Simulation summary

optB88-vdW run on FrPtClF5 (space group #8) finished: calculated band gap = 0.00 eV
DFT (r2SCAN) run on Ba4Zn2SbAsBi2 (space group Cm), on the lattice of Sr4Zn2SbAsBi2 finished: calculated band gap = 0.19 eV
DSH run on AgAlSnSe4 (space group I-4) finished: calculated band gap = 2.52 eV; vs expt.: AgAlSnSe4 (tetragonal): band gap = 1.85 eV
HSE06+D3(BJ) run on InAlGa2TeSe3 (space group Cm), +1.6% biaxial strain in the (100) plane, other dimensions held finished: calculated band gap = 1.19 eV
HSEsol run on ZrVAu (space group #129), at 2.5 GPa finished: calculated band gap = 0.00 eV
HISS run on LiC2HO2 (space group #2) finished: calculated band gap = 5.10 eV
HSE12s+SOC run on CaLaNb2O6 (space group #155) finished: calculated band gap = 0.00 eV
DFT (LDA) run on TaNb (space group Cmme) finished: calculated band gap = 0.00 eV